## Mg2CdS3 (Cmc21, orthorhombic)
PBEsol+D3 results
mixing energy relative to CdS and MgS in the P63mc structure: 0.698 meV atom⁻¹